First-principles data

the gas-phase abstraction WH2Cp2 + CH3 → WHCp2 + CH4 was studied in PBE0-D3(BJ)//ωB97X-D3(BJ) (remark: the same calculation in ωB97M-V missed its lab check on activation energies; strong spin-orbit coupling is left out), where its activation enthalpy at 298 K (from separated reactants, doublet path) equals 1.2 kJ/mol. Within RPBE on rescaled rev-vdW-DF2 geometries, C in place of one Si atom in the top plane of the Ru/Si-terminated CsCl-type RuSi(110) surface (C relaxes off the site) (remark: the same calculation in rev-vdW-DF2 missed its lab check on pure metals) is found to have a substitution energy (C taken from gaseous CH4 minus 2 H2, Si returned to solid Si) of 4.37 eV and a segregation energy (from the like site 4.2 Å deep, negative if this site is favored) of 0.06 eV. Within hybrid DFT (HSE06), wz-AlN:Be,Ti with 16.7% Be and 16.7% Ti as percentages of all cation sites (stress-free, one quasi-random Al32Be8Ti8N48 cell) (remark: the same calculation in r2SCAN+rVV10 missed its lab check) is found to have an optical permittivity perpendicular to c of 4.85 and an optical permittivity along c of 5.12. layered hexagonal Al0.67Sc0.33N doped with 8.33 cat% B, held flat (stress-free, one quasi-random Al28Sc16B4N48 cell) was studied in HSE06 on r²SCAN+rVV10 geometries (remark: not checked against measurements), where its highest filled level relative to the wurtzite phase's (aligned at the anions) equals 0.73 eV and its lowest empty level relative to the wurtzite phase's (aligned at the anions) equals -0.19 eV.